r2SCAN gives a (10$\bar{1}$0)-cut slab of intermetallic Au$_5$Al (~13 Å slab cut parallel to the {11-20} planes of the hexagonal parent structure) a density of states N(E) averaged over approximately E$_F$ ± 0.2 eV of 0.301 states/eV per atom.

HSE06 gives rhombohedral Y$_{12}$Pb$_2$As$_7$Sb$_7$ [R$\bar{3}$, No. 148] (large pair separation) (remark: doubtful: it includes the strain energy of another functional's geometry) a pair association energy (negative favors association) of 0.082 eV.

LDA predicts that the neutral Pt vacancy (site 4 of 5) in tetragonal intermetallic WPt$_{14}$Pd [P4/mmm, No. 123] (32 atoms per supercell) has a density of states N(E) averaged over approximately E$_F$ ± 0.4 eV of 1.183 states/eV per atom.

PBEsol predicts that the (001) face of monoclinic americium iodide (AmI$_2$) [P2$_1$/c, No. 14] (film thickness 11.4 Å) has an average nearest-neighbor distance ⟨d$_{NN}$⟩ of 3.104 angstrom, a vertical distance between the film's topmost and bottommost nuclei of 10.91 angstrom and a shortest interatomic distance of 3.009 angstrom.

HSE06 gives Au substituting for Pd in cubic intermetallic Ba$_4$Pd$_3$ [I$\bar{4}$3d, No. 220] (1/12 substitution) a density of states N(E) averaged over approximately E$_F$ ± 0.4 eV of 0.501 states/eV per atom.

PBEsol gives a freestanding sheet of ordered In$_{0.5}$Ga$_{0.5}$Te (remark: doubtful) an E$_{vac}$ − E$_{VBM}$ of 5.37 eV.

r2SCAN predicts that monoclinic intermetallic SrYPt$_2$Ga$_2$ [C2/m, No. 12] has a density of states N(E) averaged over approximately E$_F$ ± 0.4 eV of 0.554 states/eV per atom.

PBEsol gives Au substituting for Co in cubic intermetallic Mn$_2$CoAl [F$\bar{4}$3m, No. 216] (1/8 substitution) (remark: doubtful) a ΔE$_{sub}$ of 1.25 eV.

WC gives monoclinic In$_2$Ga$_6$As$_6$BiP [Pm, No. 6] a calculated band gap of 0.00 eV.

r2SCAN gives the (100) tetragonal ordered GaAs$_{0.4}$Sb$_{0.6}$ surface [I$\bar{4}$m2, No. 119] (film thickness 8.4 Å) an E$_{vac}$ − E$_{VBM}$ of 4.76 eV.

TM predicts that rhombohedral intermetallic Ba$_2$Pt [R$\bar{3}$m, No. 166] has a density of states N(E) averaged over approximately E$_F$ ± 0.2 eV of 0.547 states/eV per atom and a Fermi velocity averaged over the Fermi surface of 4.139 10⁵ m/s.

PBEsol predicts that the (100) tetragonal intermetallic Zr$_4$PtCu surface [I422, No. 97] (film thickness 10.0 Å) has a density of states N(E) averaged over approximately E$_F$ ± 0.2 eV of 1.145 states/eV per atom.